DFT results

When a 2D sheet of monoclinic VSnS4 [No. 12] (1L) is calculated with PBE+D3(BJ), the work function is 5.95 eV.